Computed values

* WNbSSe3, sheet: GFN1-xTB (tight binding) average DOS within approximately ±0.2 eV of the Fermi level 0.720 states/eV per atom
* trigonal RuRhCo₂ in P3m1, no. 156, under biaxial strain of +1.5% in the (0001) plane: rSCAN average DOS within approximately ±0.2 eV of the Fermi level 1.039 states/eV per atom, Fermi velocity averaged over the Fermi surface 3.436 10⁵ m/s, spin polarization near the Fermi level -18.70 %, largest atomic spin magnetic moment 1.943 μ_B
* orthorhombic CuGaSe₂ (CGSe) in Pmn2₁, no. 31: PBEsol average DOS within approximately ±0.2 eV of the Fermi level 0.044 states/eV per atom
* HfWN2 in P-6m2, +3.38% shear strain between [0001] and [11-20]: LDA average DOS within approximately ±0.2 eV of the Fermi level 0.355 states/eV per atom, Fermi velocity averaged over the Fermi surface 2.778 10⁵ m/s, strain energy Es 6.593 meV per atom, shear stress 5.826 GPa
* orthorhombic TaSi in Pnma, no. 62: LAK average DOS within approximately ±0.2 eV of the Fermi level 0.450 states/eV per atom
* KLaRu2O6 in P4/mmm: WC average DOS within approximately ±0.2 eV of the Fermi level 0.677 states/eV per atom, spin polarization near the Fermi level 7.66 %
* tetragonal ordered CoGa₀.₅Al₀.₅ in P4/mmm, no. 123, under biaxial strain of -0.8% in the (100) plane: PBE average DOS within approximately ±0.2 eV of the Fermi level 0.525 states/eV per atom, Fermi velocity averaged over the Fermi surface 2.543 10⁵ m/s, strain energy Es 1.058 meV per atom, mean in-plane normal stress in the tension-positive convention -1.551 GPa
* rhombohedral Ni₃In₂ in R3̄m, no. 166: PBEsol average DOS within approximately ±0.2 eV of the Fermi level 0.512 states/eV per atom
* Cu2NiSn in F-43m: WC average DOS within approximately ±0.2 eV of the Fermi level 0.370 states/eV per atom, Fermi velocity averaged over the Fermi surface 8.718 10⁵ m/s
* Co3NiSi4 in R3, +2.4% uniaxial strain along [0001]: PBE average DOS within approximately ±0.2 eV of the Fermi level 0.400 states/eV per atom
* delta′-niobium(III) nitride, under biaxial strain of +3% in the (0001) plane: rSCAN average DOS within approximately ±0.2 eV of the Fermi level 0.225 states/eV per atom, Fermi velocity averaged over the Fermi surface 4.596 10⁵ m/s, strain energy Es 40.99 meV per atom, mean in-plane normal stress in the tension-positive convention 19.45 GPa
* trigonal ordered Hf₁.₅Ti₁.₅C₂ in P3m1, no. 156: PBEsol average DOS within approximately ±0.2 eV of the Fermi level 0.381 states/eV per atom